{"compound": "NaTbS2", "space_group": "R-3m", "method": "HSE06", "remark": "4f levels left out", "computed VBM–CBM gap [eV]": 3.17}
{"compound": "Fe3Co5", "space_group": "P4/mmm", "method": "r2SCAN", "computed VBM–CBM gap [eV]": 0.00}
{"compound": "MgTaRu2", "space_group": "Fm-3m", "method": "r2SCAN", "computed VBM–CBM gap [eV]": 0.00}
{"compound": "copper indium sulfide", "space_group": "Pna2_1", "method": "HSE06", "computed VBM–CBM gap [eV]": 1.22, "lab value": "CuInS2 (I-42d): band gap = 1.56 eV"}
{"compound": "La2MnCdAs2O2", "space_group": "P-4m2", "method": "HSE06", "computed VBM–CBM gap [eV]": 1.84}
{"compound": "MnSO4·4H2O", "space_group": "P21/c", "method": "r2SCAN+U+rVV10", "computed VBM–CBM gap [eV]": 4.31}
{"compound": "cubic barium stannate", "method": "HSE06", "computed VBM–CBM gap [eV]": 2.51, "lab value": "band gap = 3.0 eV (cubic perovskite, indirect, approximate)"}
{"compound": "Cu2MnSnTe2Se2", "space_group": "C2", "method": "HSE06", "computed VBM–CBM gap [eV]": 0.81}